Computed values

Q: What does r²SCAN give for tetragonal Pd5SiZr (#123) (remark: −2.18 eV on another face)?
A: The r2SCAN-calculated sulfur adsorption energy ΔE_S is -1.335 eV.

Q: What does the study of a defect (r2SCAN+rVV10, against HSE06's band edges) give for interstitial Be in HgIn4As4Se (R3m)?
A: The defect formation energy at mid-gap under the most favorable growth conditions is 0.82 eV and the interstitial E_f at EF = Eg/2 (elemental chemical potential) is -0.42 eV.

Q: What does r²SCAN give for the orthorhombic Cu5LaSn(100) surface (#62)?
A: The surface energy σ is 1.25 J/m2.

Q: What does r²SCAN give for the orthorhombic CoPr5Sb2(011) surface (#62)?
A: The molecular H2O adsorption energy (DFT, r2SCAN) is -0.85 eV.

Q: What does r2SCAN+U give for the tetragonal Ca2F6Mn(100) surface (#136)?
A: The surface energy σ is 0.65 J/m2.

Experimentally, AgGaS2 (I-42d) has a formation enthalpy of -302.8 kJ/mol (298 K, EMF).
Task: estimate the HSE06+D3 result for chalcopyrite AgGaS2 (#122).
Answer: heat of formation -0.63 eV atom⁻¹

Task: estimate the r2SCAN+rVV10 result for tetragonal AgFSrTe (#129).
Answer: density ρ 6.36 g/cm^3, energy above the convex hull of competing phases -24 meV atom⁻¹ and energy of cohesion 4.28 eV atom⁻¹

Q: What does band alignment in G0W0 (on r2SCAN's bands) give for the trigonal MoO6Sc2(10-10) surface (#150)?
A: The one-shot GW electron affinity at the most stable facet is 5.34 eV.

Q: What does r2SCAN+rVV10 give for monoclinic AlITe (#14)?
A: The density ρ is 4.36 g/cm^3, the energy above the convex hull of competing phases is -29 meV atom⁻¹ and the energy of cohesion is 3.22 eV atom⁻¹.

Q: What does HSE give for rhombohedral Ga2O5Zn2 (#160)?
A: The calculated min. direct gap is 3.01 eV, the calculated band gap including spin-orbit coupling is 3.00 eV, the density ρ is 5.91 g/cm^3 and the energy above the convex hull of competing phases is 91 meV atom⁻¹.

Task: estimate the r²SCAN result for orthorhombic Al7Cu5Pu (#44).
Answer: net transport spin polarization along the majority-spin direction 0.00 %, minimum plasma frequency over all directions 2.75 eV, ħω_p (largest principal component) 3.81 eV, ρ × λ 24.3 10⁻¹⁶ Ω m², ρλ figure of merit along the optimum axis 18.8 10⁻¹⁶ Ω m² and worst-axis ρλ product 30.2 10⁻¹⁶ Ω m²

Task: estimate the r²SCAN result for the (110) surface of Ag3Sn2Si3P6 (I-43m).
Answer: surface energy σ 0.99 J/m2